anatase O2Ti, substitutional vanadium impurity at the Ti site, charge 0, spin 1/2, about Cs symmetry, nucleus: Ti with 6 O at 1.90 to 1.99 Å, 3.77 Å from the atom with the most spin, mean of 2 alike by HSE (remark: hardly checked against measurements for such a metal) -> ⁴⁷Ti Fermi contact term a_iso -0.66 MHz, A_dip(⁴⁷Ti) (A∥ = A_iso + 2A_dip) -0.24 MHz
HfZrO4 [Pc], La on Zr's site next to Ti on Hf's site, polar orthorhombic phase, Hf and Zr in alternate (001) planes, charge -2, spin 1/2, about C1 symmetry, nucleus: Ti with 7 O at 1.92 to 2.48 Å, part of the defect and with the most spin by r2SCAN on HSE06 geometries (remark: transition-metal guests' couplings missed their lab check; much of the isotropic part may be the PAW potential's error; the orbital term is left out, and may be large; in a test radical the isotropic part was over 25% off the all-electron value) -> ⁴⁷Ti Fermi contact term a_iso 26.9 MHz